| Compound | Method | Energy relative to quartz [kJ/mol per T] |
|---|---|---|
| SiO2 with the STF topology at 340 K and 6 bar | PBE-D3(BJ) | 10.8 |